{"formula": "Cs4BeP2 (cesium beryllium phosphide)", "sg": "R-3m, rhombohedral", "case": "(11-20)-oriented surface, film thickness 12.0 Å", "xc": "r2SCAN+SOC", "EA [eV]": 1.22}
{"formula": "CaPt2GeSi", "sg": "P4/nmm, tetragonal", "xc": "DFT (PBEsol)", "enthalpy of formation [eV per atom]": -0.91}
{"formula": "rock-salt GaTe", "sg": "Fm-3m, cubic", "xc": "DFT-LDA", "remark": "doubtful", "N(E) within ~0.4 eV of EF [states/eV per atom]": 0.469}
{"formula": "In3Ga3As5Sb", "sg": "Pmm2", "case": "Pb substituting for In (next to 4 As), 1 in 6", "xc": "PBEsol+D3", "remark": "doubtful: it includes the strain energy of another functional's geometry", "substitutional energy [eV]": 1.07}
{"formula": "Ta-Nb-Co compound Ta5Nb2Co6", "sg": "R-3m, rhombohedral", "case": "(10-11)-oriented surface, film thickness 12.6 Å", "xc": "DFT (PBEsol)", "N(E) within ~0.2 eV of EF [states/eV per atom]": 1.226}
{"formula": "Mg5In6Al", "sg": "Immm", "case": "neutral In vacancy (next to 1 Al, 4 In and 7 Mg), 36-atom cell, from the pure elements", "xc": "DFT-LDA", "remark": "doubtful: it includes the strain energy of another functional's geometry", "formation energy [eV]": 0.78}
{"formula": "InGaTe (indium gallium telluride)", "sg": "P3m1, trigonal", "case": "(11-20)-oriented surface, film thickness 10.4 Å", "xc": "TM", "remark": "doubtful: it includes the strain energy of another functional's geometry", "E_surf [J m-2]": 0.42}
{"formula": "V5RhPt4", "sg": "P4/mmm", "case": "(110) surface, 7.6 Å film", "xc": "HSE12s", "calculated band gap [eV]": 0.00}
{"formula": "LaPtAlSi2 (lanthanum platinum aluminum silicide)", "sg": "I4mm, tetragonal", "xc": "DFT (PBEsol)", "incompressibility [GPa]": 117}
{"formula": "V-Mo-Ru compound VMoRu", "sg": "P4/nmm, tetragonal", "xc": "MACE-MPA-0 (machine-learned potential)", "enthalpy of formation [eV per atom]": -0.14}
{"formula": "Ti-V-Ru-Sn compound TiVRuSn", "sg": "F-43m, cubic", "case": "(110)-oriented surface, film thickness 6.7 Å", "xc": "HSE06 hybrid DFT", "net magnetization [μB/atom]": 0.75}
{"formula": "CaNi3CuB", "sg": "P6/mmm", "case": "Zn substituting for Cu, 1 in 6", "xc": "r2SCAN meta-GGA", "lattice constant a [Å]": 5.068, "unit-cell parameter c [Å]": 6.763, "⟨dNN⟩ (dopant site, 6-fold coordination) [Å]": 2.500, "volume change per atom [%]": 0.452}
{"formula": "Al2Mo4W", "sg": "R3m", "xc": "HSEsol", "N(E) within ~0.4 eV of EF [states/eV per atom]": 0.556, "ΔE_mix vs. R-3m Al2W5 and R-3m Al2Mo5 [meV atom⁻¹]": -19.77}
{"formula": "PtS2 (platinum sulfide)", "sg": "Pbca, orthorhombic", "case": "two-dimensional structure, number of layers: 2", "xc": "r2SCAN+rVV10", "EA [eV]": 3.86}
{"formula": "Sc-Au-In compound ScAuIn", "sg": "P-62m, hexagonal", "case": "(10-10)-oriented surface, film thickness 11.0 Å", "xc": "r2SCAN meta-GGA", "work function φ [eV]": 4.48}
{"formula": "RhBiS2 (rhodium bismuth sulfide)", "sg": "R-3m, rhombohedral", "case": "point defect Mn_Rh, dopant: Mn, 25%", "xc": "HSE06 hybrid DFT", "remark": "doubtful", "total spin moment per cell [μ_B]": 3.797}